Calculated properties

Na4UO5 in I4/m, (001) surface, 4.6 Å film
functional: HSE06
ionization potential: 5.2 eV

BiPSc2 in R3m, rhombohedral, neutral P on the Bi site, 28-atom simulation cell
functional: r²SCAN
mean outward shift of the defect site's first shell of neighbours: -0.215 Å
largest shift of a host atom: 0.225 Å

Al5Co2Ni2Rh in Amm2, orthorhombic
functional: PBEsol
volume: 12 Å³ per atom

Ge5Si6Sn in Pm, monoclinic, neutral Li in an interstitial position, 24-atom simulation cell
functional: HSE06
calculated widest gap near the Fermi level: 0.892 eV
calculated gap between filled and empty levels: 0.000 eV

La6Te3SeS2 in C2/m, (010) surface, 6.4 Å film
functional: vdW-DF
density of states within about 0.2 eV of the Fermi level: 0.679 states/eV per atom

6R-S2Ta, I-on-S substitution (site 1 of 4), with 25% iodine
functional: HSE06
density of states within about 0.4 eV of the Fermi level: 0.427 states/eV per atom

MgNNi in P42/mmc, tetragonal, Sn-on-Mg substitution, 1 of 8 replaced
functional: PBEsol
substitution energy: 2.4 eV

Zr5Ru4Cu in P4/mmm
functional: PBEsol
remark: without LO-TO splitting
top optical phonon: 266 cm⁻¹

HfPd4Zn5 (101) in P4/mmm, tetragonal, 9.1 Å slab
functional: r²SCAN+SOC
work function: 4.3 eV

CuHf4Si in P4/mcc, tetragonal, neutral Si vacancy, 24-atom supercell, referenced to the pure elements
functional: MACE-MPA-0 (machine-learned potential)
defect formation energy: 3.2 eV

filled β-Mn-type Mo3NNi2, O-on-N substitution, 1 of 4 replaced
functional: r²SCAN
remark: doubtful: the average over energy may be far from the value at the Fermi level itself, and can even change the other way
density of states within about 0.4 eV of the Fermi level: 0.576 states/eV per atom

Ge2MoSi4Ti2 (001) in C222, orthorhombic, 13.1 Å slab
functional: HSE06
density of states within about 0.2 eV of the Fermi level: 0.511 states/eV per atom